DFT results

LDA run on Li and Si co-doped wurtzite GaN (12.5% and 25% of cation sites, respectively), stress-free, one quasi-random Ga30Si12Li6N48 cell (remark: not checked against measurements) finished: static relative permittivity εr normal to c at constant strain = 9.78, clamped static relative permittivity along the c axis = 10.80
r²SCAN run on zircon-type hafnium silicate, Si(Hf) center, charge 0, Cs symmetry, local vibrational mode: the 3rd highest of 4, mostly of atoms other than the defect's Si, in a phonon gap (remark: the structure may be metastable in r2SCAN) finished: fraction of the mode's kinetic energy on one Si atom 2.55 Å from the defect Si atom = 0.03
r2SCAN+rVV10 run on bare Ru(0001), AlCl3 adsorbed, 1.01 nm² cell finished: adsorption-induced change in cell dipole moment, positive with the positive end outward = -0.29 e Å, work function change ΔΦ on adsorption = 0.50 eV, adsorption-energy ZPE correction = 0.01 eV, ΔS_ads (harmonic, 250 °C, 1 bar) = -160 J/(mol K)
harmonic transition-state theory on optB88-vdW//rev-vdW-DF2 run on SiH3OC(CH3)(CHC(CH3)(O))_ad → acac_ad + SiH3_ad on NiSi2(111) (Si termination), acac: acetylacetonate (remark: the same calculation in rev-vdW-DF2 missed its lab check on barriers; a lower, chelated state may have been missed) finished: log10(k1/s⁻¹), forward step, T = 200 °C = 3.7, log10(k1/s⁻¹), forward step, T = 300 °C = 5.5, log10(k1/s⁻¹), forward step, T = 400 °C = 6.7
HSE run on free-standing single layer of 1T-SnS2 with one Sn atom missing (remark: a charge is only barely stable; such values missed their lab check) finished: (-1/-2) CTL above the VBM = 2.42 eV, (-1/-2) CTL below the CBM = 0.10 eV, Fermi-level position of the -1/-2 charge-state transition, with the vacuum level as zero = -5.02 eV
GGA-PBEsol run on Σ3 (111)[1-10] symmetric tilt CSL boundary in CsCl-type RhAl with Rh substituted by Mo, one solute atom per 0.61 nm² (remark: not checked against measurements) finished: impurity segregation energy at the most favourable site with respect to a substitutional lattice site in bulk RhAl (negative = exothermic) = -0.59 eV
PBE0-D3(BJ)//ωB97X-D3(BJ) run on gas-phase dissociative electron attachment e⁻ + AlCl2(OMe) → AlCl2⁻ + OCH3 (remark: not checked against measurements) finished: minimum energy thermochemically required for the reaction at 0 K = 2.30 eV
rev-vdW-DF2 run on layer of adsorbed cyclopentadienyl (Cp) on the Si-terminated (110) surface of Mo3Si, 2.03 nm² cell finished: surface work function at 3.9 adsorbates/nm² = 4.00 eV, mean atoms-in-molecules (Bader) net charge per adsorbate at 3.9 per square nanometre = -0.92 e, surface work function at 4.4 adsorbates/nm² = 4.21 eV, mean atoms-in-molecules (Bader) net charge per adsorbate at 4.4 per square nanometre = -0.76 e, surface work function at 4.9 adsorbates/nm² = 4.07 eV, mean atoms-in-molecules (Bader) net charge per adsorbate at 4.9 per square nanometre = -0.67 e
RPBE-D3//r2SCAN+rVV10 run on H2O2 on the bare surface of amorphous InGaZnO4, coverage 0.86 per nm², reacted: split into O2H (on Zn) and H (on O), 1 O-H bond opened (remark: not checked against measurements; one small patch, and a learned potential made the glass; other products may be lower) finished: reactive adsorption energy relative to the gas-phase molecule (negative = exothermic) = -1.28 eV
binary-encounter-Bethe (BEB) theory on Hartree-Fock orbitals with an ωB97M-V threshold run on gaseous YCl2(OEt), name: dichloro(ethoxo)yttrium (remark: not checked against measurements; Hartree-Fock's electronic state may differ from DFT's) finished: Maxwellian EII rate coefficient at kT_e = 2 eV = 2.9e-16 m³/s, Maxwellian EII rate coefficient at kT_e = 3 eV = 2.8e-15 m³/s, Maxwellian EII rate coefficient at kT_e = 5 eV = 2.1e-14 m³/s, Maxwellian EII rate coefficient at kT_e = 10 eV = 1.1e-13 m³/s
CCSD(T)//ωB97X-D3(BJ) run on the gas-phase dissociative electron attachment e⁻ + PH → P⁻ + H (remark: not checked against measurements) finished: minimum energy thermochemically required for the reaction at 0 K = 2.31 eV
RPBE//r2SCAN+rVV10 run on initially bare TiN (100) (5.6 nm⁻² N → O), removal of one surface atom as NO(g), 0.71 nm² cell (remark: not checked against measurements; an upper bound; r2SCAN+rVV10's magnetism here may be an artefact) finished: minimum removal energy over the sites sampled, any ligands coming from the surface = 9.20 eV